Calculated properties

HLE16 run on orthorhombic Ca3Mn2O7 (Cmc21) (remark: not the ground state) finished: largest spin moment on one atom = 3.437 μB
DFT-HSE06 run on orthorhombic GaNb4Se2Te6 (Imm2), neutral vacancy on the Nb sublattice (next to 3 Nb, 1 Se and 5 Te), 26-atom cell, from the pure elements (remark: doubtful: it includes the strain energy of another functional's geometry) finished: formation energy = 3.1 eV
r²SCAN+rVV10 run on trigonal CaInZn (P31m) finished: density of states within about 0.4 eV of the Fermi level = 0.529 states/eV per atom
DFT-r2SCAN run on tetragonal CoNi5S8 (I-4m2), neutral vacancy on the S sublattice (next to 4 Ni), 28-atom cell finished: density of states within about 0.4 eV of the Fermi level = 0.516 states/eV per atom
DFT (LDA) run on tetragonal Ga8RuZr2 (P4/mmm) finished: density of states within about 0.4 eV of the Fermi level = 0.374 states/eV per atom
DFT-PBEsol run on CaTi2O4 (Cmcm), Ni substituting for Ti, 1 in 12 (remark: doubtful) finished: substitution energy = 4.1 eV
DFT-PBEsol run on rhombohedral Cu4Pt3 (R3m), (11-20) slab, 4.0 Å film finished: density of states within about 0.2 eV of the Fermi level = 1.218 states/eV per atom
DFT-PBEsol run on tetragonal In3MgSr (I-4m2), Pb-on-In substitution (5-fold site), 1 in 15 finished: substitution energy = 0.3 eV
DFT-PBEsol run on Ir3Co2 (R-3m), (10-11) surface, 4.6 Å film finished: work function = 5.1 eV
HISS run on La2Y4Sn3O2 (I4/mmm), (101) surface, 4.6 Å film finished: work function = 2.7 eV
DFT-r2SCAN run on orthorhombic CoCrHf (Amm2), Mn-on-Co substitution (next to 2 Co, 4 Cr and 6 Hf), 1 in 12 finished: lattice constant a = 8.193 Å, lattice constant b = 4.944 Å, lattice constant c = 8.223 Å, mean distance from the doped site to its 12 nearest neighbours = 2.670 Å, change in volume per atom = 0.181 %
DFT-HSE06 run on tetragonal CaGe2PdPt (P4/nmm), (100) slab, 8.6 Å film finished: calculated band gap = 0.0 eV